Calculated properties

At the PBE+D3(BJ) level, In3Sb3SeTe5S3 in Cm shows an In3Sb3SeTe8–In3Sb3SeS8 mixing energy (Cm endmembers as reference) of 22.03 meV per atom.
At the MS2 level, In3Sb3SeTe4S4 in Cm (remark: doubtful: it includes the strain energy of another functional's geometry) shows an In3Sb3SeTe8–In3Sb3SeS8 mixing energy (Cm endmembers as reference) of 18.21 meV per atom.